Ga3AlP4 (space group P-43m), point defect Na_Al, ordered phase of the alloy by DD-RSH-CAM (remark: this charge state isn't settled) → r_min(Na–Ga), charge state q = +4 2.52 Å, sodium displacement from the lattice site in the +4 charge state 2.44 Å, r_min(Na–P), charge state q = 0 2.61 Å, sodium displacement from the lattice site in the 0 charge state 0.34 Å, r_min(Na–P), charge state q = -1 2.56 Å, sodium displacement from the lattice site in the -1 charge state 0.24 Å